DFT results

## Ca₂O₄Zr (Pbam), (010) face, 19.6 Å film
PBEsol results
ionization energy: 4.94 eV

## chalcopyrite AgGaS2 (I-42d), (110) surface, 16.0 Å film
HSE06@PBE results
ionization energy: 6.68 eV

## CdCu₂GeSSe₃ (Cm), (010) face, 16.0 Å film
PBEsol results
ionization energy: 5.24 eV

## ordered BeHg₀.₅Zn₀.₅Te₂ (P3m1), (11-20) face, 8.3 Å film
PBEsol results
ionization energy: 5.24 eV

## Cs2PaF7 (C2/c), (001) surface, 7.0 Å film
HISS results
ionization energy: 10.04 eV

## GeMg₂Se₄ (I-42m), (101) face, 15.7 Å film
WC results
ionization energy: 6.08 eV

## F₆Fr₂LuRb (Fm-3m), (110) face, 13.6 Å film
r2SCAN results
ionization energy: 6.44 eV

## CScSeY (P6₃mc), (11-20) face, 7.2 Å film
HSE06 results
remark: doubtful: this k-mesh is coarse for a metal
ionization energy: 4.25 eV

## Ag2SiS3 (Cmc21), (100) surface, 17.1 Å film
LDA results
ionization energy: 5.89 eV

## AsI₆MnTl (P312), (11-20) face, 3.7 Å film
r2SCAN results
ionization energy: 6.10 eV

## GeO2 (C2/m), (001) surface, 15.1 Å film
AM05 results
ionization energy: 8.09 eV

## CdMgSe₃Zn (P3m1), (11-20) face, 4.2 Å film
HISS results
ionization energy: 6.90 eV